Simulation summary

ωB97M-V//ωB97X-D3(BJ) run on gaseous GeN, name: germanium mononitride finished: weight of N-centered 2p orbitals in the relaxed anion's excess-electron orbital = 64 %, weight of Ge-centered 4p orbitals in the relaxed anion's excess-electron orbital = 30 %, root-mean-square (RMS) radius of the orbital occupied by the extra electron in the geometry-optimized anion = 1.5 angstrom
ωB97M-V//ωB97X-D3(BJ) run on gaseous NiPr2, name: diisopropylaminyl radical finished: weight of N-centered 2p orbitals in the relaxed anion's excess-electron orbital = 77 %, weight of H-centered 1s orbitals in the relaxed anion's excess-electron orbital = 9 %, weight of C-centered 2p orbitals in the relaxed anion's excess-electron orbital = 8 %, root-mean-square (RMS) radius of the orbital occupied by the extra electron in the geometry-optimized anion = 1.6 angstrom